{"compound": "corundum (Al2O3)", "system": "interstitial gold (Au(i)), charge 0, spin 1/2, about C1 symmetry, nucleus: Au with 3 O at 2.13 to 2.23 Å and 4 Al at 2.28 to 2.41 Å, part of the defect and with the most spin", "method": "PBEsol on HSE06 geometries", "remark": "transition-metal guests' couplings missed their lab check; this charge is never the stable one", "A_iso(¹⁹⁷Au) [MHz]": 1706, "b(¹⁹⁷Au) (A∥ = A_iso + 2b) [MHz]": 1.46}
{"compound": "otherwise clean germanium (001)-(2×1) surface", "system": "reaction SnH2* → Sn* + H2(g) (elimination from an adsorbed fragment; the group's H leaves with one of its own H atoms) bridging neighbouring atoms of two dimers in one row (Ge and Ge), surface cell area 2.56 nm²", "method": "r2SCAN+rVV10", "remark": "not checked against measurements; a state with two lone dangling bonds may have a lower, spin-polarized form; the surface rearranged as it relaxed", "E_rxn to fully separated products [eV]": 0.15, "surface reaction energy excluding product desorption [eV]": 0.08, "energy required to desorb the gaseous product [eV]": 0.07}
{"compound": "In-Ga-Zn oxide (amorphous, 1:1:4 metal atomic ratio)", "system": "O atom (bonded to 1 Ga and 2 Zn; 3.19 Å from the defect) at an O vacancy (charge 0; the missing O was bonded to 2 In and 2 Zn; nearest metals In at 1.5 Å, Zn at 1.8 Å, Zn at 2.2 Å, Ga at 3.0 Å and In at 3.1 Å)", "method": "LAK on r2SCAN geometries", "remark": "such values missed their lab check; a learned potential made the glass", "NQCC C_Q for ¹⁷O [MHz]": 3.71}
{"compound": "AuAl2", "space_group": "#225", "system": "vacancy-mediated migration of gallium, substitutional on the Al site, paired with V_Al", "method": "PBEsol on r2SCAN geometries", "remark": "not checked against measurements; activation energies built on it missed their lab check", "migration barrier in all three dimensions [eV]": 0.97, "maximum saddle-point energy of the dopant-moving jumps, with the lowest dopant–vacancy pair as zero [eV]": 0.76}
{"compound": "In-Ga-Zn oxide (amorphous, 2:1:2 metal atomic ratio)", "system": "In atom (bonded to 5 O; 3.91 Å from the defect) at interstitial H (charge -1; as H on metal; nearest metals Zn at 1.7 Å, Zn at 1.7 Å, In at 3.2 Å, In at 3.2 Å and Zn at 3.5 Å)", "method": "r²SCAN", "remark": "not checked against measurements; a learned potential made the glass; usually not the lowest form at this charge; without the cell's charged background, about 0.2 eV higher per unit of positive charge; with the core hole its sign may differ", "initial-state ΔBE(In 1s) vs. the In mean in the defect-free film [eV]": 0.25, "In 1s BE shift (initial state only, same atom, defective minus pristine) [eV]": 0.01}
{"compound": "bare ruthenium (0001) substrate", "system": "band of the symmetric stretch of H bonded to Ru and Si (mixed with the antisymmetric stretch of H bonded to Ru and Si; 2 modes per cell) at the reacting site before the step SiH3* → SiH2* + H* (earlier: SiH4 dissociates at its bond to H), 1.0 nm² supercell", "method": "rev-vdW-DF2", "remark": "such values missed their lab check in r2SCAN+rVV10; other bonds also changed, which the equation doesn't show", "intensity-weighted average harmonic wavenumber [1/cm]": 1736}
{"compound": "gaseous Cr(CO)5(NCMe)", "system": "name: (acetonitrile)pentacarbonylchromium", "method": "ωB97X-D3(BJ)", "stockholder (Hirshfeld) charge on Cr [e]": 0.20, "minimum Hirshfeld charge on a single CO ligand [e]": -0.12, "maximum Hirshfeld ligand charge q_max(CO) [e]": -0.06, "Hirshfeld partial charge on the CH₃CN ligand [e]": 0.17}
{"compound": "In-Ga-Zn oxide (amorphous, 5:1:6 metal atomic ratio)", "system": "In atom (bonded to 5 O; 3.97 Å from the defect) at interstitial H (charge -1; as a hydroxyl; nearest metals Zn at 2.4 Å, Zn at 2.4 Å, In at 2.6 Å, In at 2.7 Å and Ga at 3.1 Å)", "method": "LAK on r2SCAN geometries", "remark": "such values missed their lab check, which had only other elements; a learned potential made the glass; it may ionize in a larger cell; metals trap two of the electrons, and in HSE06 such forms are almost never as stable as charge +1", "C_Q(¹¹⁵In) [MHz]": 265}
{"compound": "In-Ga-Zn oxide (amorphous, 4:1:1 metal atomic ratio)", "system": "O atom (neighbours Ga at 1.89 Å (which has 5 O), In at 2.07 Å (5 O), In at 2.24 Å (5 O)), quenched sample no. 5, free of defects, convolved with a 1 eV broadening function, energies calibrated on the observed peak of ZnO", "method": "r2SCAN with half a core hole", "remark": "not checked against measurements; a learned potential made the glass", "O K-edge XAS peak cross-section (1st of 5 peaks) [Mb]": 0.91, "O K-edge absorption cross section at the 2nd of 5 peaks [Mb]": 0.92, "O K-edge NEXAFS cross section at the 3rd of 5 maxima [Mb]": 0.87, "O K-edge XAS intensity at the top of peak 4 of 5 (as a cross section) [Mb]": 0.75, "O K-edge XAS intensity at the top of peak 5 of 5 (as a cross section) [Mb]": 0.52}
{"compound": "In-Ga-Zn oxide (amorphous, 2:3:1 metal atomic ratio)", "system": "O atom (bonded to 1 In and 2 Ga at 1.83 to 2.11 Å), melt-quench model no. 6, without defects", "method": "r2SCAN with semicore states", "remark": "such values missed their lab check; a learned potential made the glass", "NQCC C_Q for ¹⁷O [MHz]": 4.97}
{"compound": "adsorbed SiFI3 on Co/Si-terminated CoSi2(110)", "method": "detailed balance with unit sticking on optB88-vdW//rev-vdW-DF2", "remark": "the same calculation in rev-vdW-DF2 missed its lab check on binding energies", "log10 of the rate constant for desorption in s⁻¹ at 200 °C": 6.2, "log10 of the rate constant for desorption in s⁻¹ at 300 °C": 8.1, "log10 of the rate constant for desorption in s⁻¹ at 400 °C": 9.4}
{"compound": "amorphous In-Ga oxide (In:Ga = 1:1)", "system": "Ga atom (bonded to 5 O; 2.72 Å from the defect) at interstitial H (charge -1; as a hydroxyl; nearest metals Ga at 2.3 Å, Ga at 2.6 Å, In at 2.6 Å, Ga at 2.7 Å and In at 2.7 Å)", "method": "r²SCAN", "remark": "such values missed their lab check; a learned potential made the glass; metals trap two of the electrons, and in HSE06 such forms are almost never as stable as charge +1; includes a lasting rearrangement of the glass", "C_Q(⁷¹Ga) [MHz]": 9.4, "EFG asymmetry parameter η": 0.84}
{"compound": "tetragonal (P42/nmc) Hf0.5Zr0.5O2 with La on 12.5% of the cation sites, Ti on 6.25% of the cation sites and compensating vacancies on 3.12% of the O sites", "system": "stress-free, one quasi-random Hf13Zr13La4Ti2O62 cell", "method": "r2SCAN+rVV10", "remark": "the tetragonal cell is distorted, and is tetragonal only on average", "average Bader charge of La [e]": 2.16}
{"compound": "reaction Ru(dmbd)(CO)3* → Ru(dmbd)(CO)2* + CO* on Al-terminated RuAl(100) precovered with 6.2 CH3 per nm²", "system": "1.61 nm² cell, dmbd: 2,3-dimethylbutadiene", "method": "harmonic transition-state theory on r2SCAN+rVV10//rev-vdW-DF2", "remark": "the same calculation in rev-vdW-DF2 missed its lab check on clean surfaces' barriers; the barrier may be too high, as the path starts above the reactants' lowest state; a lower path may have been missed; DFT didn't follow the whole path; may be too fast, as any rise to the separated fragments isn't counted", "decadic logarithm of the forward rate coefficient in s⁻¹ at 200 °C": -1.9, "decadic logarithm of the forward rate coefficient in s⁻¹ at 300 °C": 0.4, "decadic logarithm of the forward rate coefficient in s⁻¹ at 400 °C": 2.0, "log10 of the reactive uptake coefficient at 300 °C, excluding site blocking by the layer": -10.9}
{"compound": "a shorted capacitor of polar (Pca21) ZrO2 (001) between Mo(110) electrodes", "system": "8 cation planes thick, bcc Mo strained to fit the film, abrupt single-domain model, polarization counted from cubic fluorite, with 1/2 H added for each outermost cation at its top interface, at the top electrode", "method": "PBEsol with a finer k-mesh on r2SCAN+rVV10 geometries", "remark": "the same calculation in r2SCAN+rVV10 missed its lab check; includes any change in the interface's bonding", "ferroelectric modulation of the electron barrier height (polarisation away from minus towards the electrode) [eV]": 0.20}
{"compound": "clean anatase-TiO2(101) slab", "system": "surface Ti atom (bonded to 6 O, and to O of the adsorbate; 1.4 Å below the adsorbate-free surface's top heavy atom) beside adsorbed atomic O, surface coverage 0.86 nm⁻²", "method": "PBEsol ΔSCF on r2SCAN+rVV10 geometries", "remark": "less sure for a transition metal in a compound", "Ti 2p3/2 BE shift from the substrate signal [eV]": 0.21}